r2SCAN predicts that nickel at an interstitial site in monoclinic HfO<sub>2</sub> (charge +2, atom: Hf with 7 O at 2.04 to 2.20 Å, 3.0 Å from the defect) has a Bader charge of Hf (ground state) of 2.67 e and a change in the Bader charge of Hf (from the perfect crystal) of 0.01 e.